DFT results

a-InGaZnO (In:Ga:Zn = 4:2:3), In atom (with a share of the trapped electrons; neighbours O at 2.14, 2.22, 2.27 and 2.36 Å; nearest metal In at 2.84 Å; 1.84 Å from the defect) at an O vacancy holding one H (charge -1; as H on metal; the missing O was bonded to 2 In and 1 Ga; nearest metals In at 1.8 Å, In at 1.8 Å, Ga at 2.1 Å, In at 3.1 Å and Ga at 3.2 Å) by HSE06 on r2SCAN geometries (remark: such values missed their lab check, which had only other elements; a learned potential made the glass; it may ionize in a larger cell; metals trap two of the electrons, and in HSE06 such forms are almost never as stable as charge +1; the sign means little, as η is near 1) => ¹¹⁵In quadrupole coupling C_Q (eQV_zz/h) 215 MHz, EFG asymmetry parameter η 0.90
dissociation of adsorbed CH3CH(CH3)NCCH3 into CH3C(CH3)NCCH3* and H* on Al-terminated NiAl(100) by rev-vdW-DF2 (remark: not checked against measurements) => reaction energy for separately adsorbed reactants and products 0.33 eV
the reaction HI* → H* + I* on Ir(111) precovered with 3.1 acac per nm², 1.61 nm² cell, acac: acetylacetonate by harmonic transition-state theory on rev-vdW-DF2 (remark: this method missed its lab check on clean surfaces' barriers; the layer has a lower arrangement that the search missed; the barrier may be far too high, as the path may not begin at the reactant's lowest pose; the layer rearranges into a higher form than its reference, and a lower one may exist; the search may have missed a lower arrangement of the layer; the saddle is mainly another motion than the bond's breaking) => log10 k_f(200 °C) in s⁻¹ 6.0, log10 k_f(300 °C) in s⁻¹ 7.1, log10 k_f(400 °C) in s⁻¹ 7.8, decadic logarithm of the reactive sticking coefficient at 300 °C in the absence of blocking by the layer -5.5
a-InGaZnO (In:Ga:Zn = 1:4:1), O atom (neighbours Ga at 1.80 Å (which has 4 O), Ga at 1.81 Å (4 O), Ga at 2.00 Å (4 O); 2.34 Å from the defect) at interstitial H (charge -1; as H on metal; nearest metals Ga at 1.6 Å, Zn at 1.8 Å, Ga at 2.8 Å, Ga at 2.9 Å and Ga at 3.0 Å) by r²SCAN (remark: not checked against measurements; a learned potential made the glass; usually not the lowest form at this charge; without the cell's charged background, about 0.2 eV higher per unit of positive charge; with the core hole its sign may differ) => initial-state O 1s core-level binding energy shift relative to the O average in the defect-free film -0.33 eV, initial-state contribution to the O 1s binding energy shift, referenced to the same atom with no defect present -0.95 eV